Calculated properties

atomic N adsorbed on Ru(0001), with a quarter layer of O in hcp hollows (2×2) (coverage 0.99 per nm²) was studied in RPBE, where its shortest N-Ru bond length between adsorbate and surface equals 1.89 Å.